Simulation summary

1. BaNiO₂ (space group P3₁21, trigonal), up-up-down spin configuration: HSE06 hybrid DFT (remark: doubtful) ΔE with respect to the FM-start solution 13.05 meV per Ni atom